DFT-PBE predicts that yttrium copper sulfide (YCu₅S₄) [#13] has an energy of formation of -0.63 eV/atom.

DFT-PBE predicts that nickel rhodium oxide (NiRh₂O₄) [#227] has an energy of formation of -0.65 eV/atom.